Simulation summary

Calculations on Li₂PtF₆ (lithium hexafluoroplatinate(IV)) in No. 136 ((001) biaxial strain, ε = +3%) with DFT-PBE yield a calculated smallest valence-to-conduction band gap at the same k-point of 2.228 eV.
Calculations on PbZnTe₂ in No. 186 with HSE06@PBE yield a calculated smallest valence-to-conduction band gap at the same k-point of 1.626 eV.
Calculations on GeSi₂ in No. 12 with GW (G0W0 from PBEsol) yield a calculated smallest valence-to-conduction band gap at the same k-point of 1.521 eV.
With SCAN, we obtain for a 2D slab of AlS (aluminium monosulfide) (at the lattice parameters of GaS) a calculated smallest valence-to-conduction band gap at the same k-point of 3.084 eV.